r²SCAN run on V₂MoSi₅C₈ (No. 160) finished: formation energy from the elements = -0.05 eV per atom
r²SCAN run on Nb₄Mo₃Ni₂ (No. 164), under uniaxial strain of -2.25% in the [1-100] direction, other dimensions fixed finished: mean NN distance = 2.616 Å, minimum first-shell distance around Nb = 2.601 Å, longest Nb–neighbour distance in the first coordination sphere = 3.180 Å
GGA-PBEsol run on Ca₄GaTaO₈ (No. 65) finished: absorption edge at α = 10 μm⁻¹ = 4.131 eV, optical reflectance for 589 nm light = 14.04 %, n at 589 nm = 2.199, absorption index k at 589 nm = 0.000, n at 193 nm = 2.300, absorption index k at 193 nm = 1.093
OFR2 run on 15R-SiC (R3m), +1.6% uniaxial strain along [1-100], other dimensions held finished: effective mass of electrons = 0.35 mₑ; vs expt.: unstrained SiC (15R, R3m): electron mass 1 m_e